orthorhombic Co6Ni2AgAl6 (space group Fmmm) / N12 / density of states within about 0.4 eV of the Fermi level: 0.789 states/eV per atom / spin polarisation near the Fermi level: -42.94 % / largest spin moment on one atom: 1.130 μB
monoclinic ZrTaSn2Te8 (space group P2/m) / HSE06+D3(BJ) / density of states within about 0.4 eV of the Fermi level: 0.288 states/eV per atom
orthorhombic SrCo2GeP (space group Fmm2), ordered, space group Fmm2 / PBEsol / density of states within about 0.4 eV of the Fermi level: 0.755 states/eV per atom / energy relative to the I4mm order: 8.435 meV/atom
orthorhombic Ti5Ru6 (space group Immm), (100) in-plane biaxial strain of +2%, no out-of-plane cell relaxation / r2SCAN / density of states within about 0.4 eV of the Fermi level: 0.688 states/eV per atom / energy relative to the unstrained cell: 15.05 meV/atom / mean in-plane stress, positive in tension: 8.368 GPa
tetragonal V6ON5 (space group I4/mmm), same cell size and shape as Nb6ON5 / rMS-RPBEl / density of states within about 0.4 eV of the Fermi level: 0.660 states/eV per atom / spin polarisation near the Fermi level: 9.16 % / largest spin moment on one atom: 1.333 μB
gamma-tungsten oxide (W18O49), ε_biax = +1.5% in the (001) plane / HSE12 / density of states within about 0.4 eV of the Fermi level: 0.142 states/eV per atom / energy relative to the unstrained cell: 9.194 meV/atom / mean in-plane stress, positive in tension: 7.450 GPa
monoclinic V2SnPt2Se10 (space group Cm) / BEEF-vdW / density of states within about 0.4 eV of the Fermi level: 0.435 states/eV per atom / spin polarisation near the Fermi level: 50.28 % / largest spin moment on one atom: 1.491 μB
In2Al2SeS3 (space group C2/m), C2/m order with 60% unlike pairs / r2SCAN / density of states within about 0.4 eV of the Fermi level: 0.069 states/eV per atom / energy relative to the Cm order with 40% unlike pairs: -5.711 meV/atom
cubic CrPd12 (space group Im-3) / r2SCAN-L (remark: not the ground state) / density of states within about 0.4 eV of the Fermi level: 1.511 states/eV per atom / spin polarisation near the Fermi level: 26.99 % / largest spin moment on one atom: 2.788 μB
W3VMn8 (space group P3m1), +2.4% biaxial strain in the (0001) plane, other dimensions held / PBEsol / density of states within about 0.4 eV of the Fermi level: 1.427 states/eV per atom / energy relative to the unstrained cell: 28.52 meV/atom / mean in-plane stress, positive in tension: 15.31 GPa
tetragonal PtPd2Sn (space group P4/mmm) / optB86b-vdW / density of states within about 0.4 eV of the Fermi level: 0.360 states/eV per atom
Sn5SiGe6 (space group P3m1), -3% biaxial strain in the (0001) plane / AM05 / density of states within about 0.4 eV of the Fermi level: 0.108 states/eV per atom / energy relative to the unstrained cell: 20.52 meV/atom / mean in-plane stress, positive in tension: -4.096 GPa
hexagonal Ru3GaGe2 (space group P6_3/mmc) / PBEsol / density of states within about 0.4 eV of the Fermi level: 1.218 states/eV per atom / highest zone-centre vibration of the computed cell: 343.4 cm⁻¹ / energy relative to the P6/mmm order with 60% unlike pairs: 85.13 meV/atom
rock-salt CdO / LDA / density of states within about 0.4 eV of the Fermi level: 0.307 states/eV per atom
trigonal Zr4S6SeTe (space group P3m1) / LAK / density of states within about 0.4 eV of the Fermi level: 0.232 states/eV per atom
tetragonal Fe3CoPd2Ni6 (space group P4mm) / HSEsol / density of states within about 0.4 eV of the Fermi level: 0.273 states/eV per atom / spin polarisation near the Fermi level: -23.60 % / largest spin moment on one atom: 3.562 μB